Calculated properties

formula & symmetry & case & functional & remark & result \\
\hline
WIr3Co2(110) surface & #12 & 7.6-Å-thick slab & HSE06 & - & density of states within about 0.2 eV of the Fermi level 0.482 states/eV per atom; spin polarisation near the Fermi level -8.42 %; largest spin moment on one atom 2.486 μB \\
BaAg3Sn & I4mm & (100) surface, 7.4 Å film & r2SCAN+rVV10+SOC & - & density of states within about 0.2 eV of the Fermi level 0.531 states/eV per atom \\
TiNb2 & #139 & - & LDA & - & density of states within about 0.2 eV of the Fermi level 1.850 states/eV per atom; mean Fermi velocity 3.067 10⁵ m/s \\
Ti4CoAl3(010) surface & #8 & 7.5-Å-thick slab & LDA & - & density of states within about 0.2 eV of the Fermi level 1.116 states/eV per atom \\
Ni3CuAl2(100) surface & #65 & 5.2-Å-thick slab & HSE06 & - & density of states within about 0.2 eV of the Fermi level 0.446 states/eV per atom \\
ordered Cd0.8Hg0.2O & #12 & - & r2SCAN+D3(BJ) & - & density of states within about 0.2 eV of the Fermi level 0.251 states/eV per atom \\
Ti4Al3 & - & (0001) surface slab, thickness: approx. 11 Å & r²SCAN & doubtful: the cells may be in different spin or electronic states, so their differences needn't come from the stated change & density of states within about 0.2 eV of the Fermi level 0.906 states/eV per atom \\
Cu2SnTe3(010) surface & #44 & 6.4-Å-thick slab & PBEsol & - & density of states within about 0.2 eV of the Fermi level 0.146 states/eV per atom \\
Co5NiGa6 & - & (010) surface slab, film thickness ~12 Å, {110}-oriented with respect to the parent cubic axes, Rh in place of the outermost Co & mBEEF & - & density of states within about 0.2 eV of the Fermi level 0.397 states/eV per atom \\
RhPt5(100) surface & #65 & 9.7-Å-thick slab & HSE06 & - & density of states within about 0.2 eV of the Fermi level 1.139 states/eV per atom \\
Co3Cu & #166 & - & r²SCAN & - & density of states within about 0.2 eV of the Fermi level 0.687 states/eV per atom; mean Fermi velocity 4.201 10⁵ m/s; spin polarisation near the Fermi level -61.73 %; largest spin moment on one atom 1.905 μB \\
Co2ZrGe2 & I4/mmm & (100) surface, 7.5 Å film & PBEsol & - & density of states within about 0.2 eV of the Fermi level 1.136 states/eV per atom \\
Pt3Ga & #140 & - & TM & - & density of states within about 0.2 eV of the Fermi level 0.538 states/eV per atom \\
Y3RuIn3Ge2(10-10) surface & #189 & 18.8-Å-thick slab & MS0 & - & density of states within about 0.2 eV of the Fermi level 0.468 states/eV per atom \\
PdNi2Al3(110) surface & #123 & 8.2-Å-thick slab & PBEsol & doubtful & density of states within about 0.2 eV of the Fermi level 0.452 states/eV per atom \\
InGaTe(11-20) surface & #156 & 6.2-Å-thick slab & HSE06 & - & density of states within about 0.2 eV of the Fermi level 0.129 states/eV per atom \\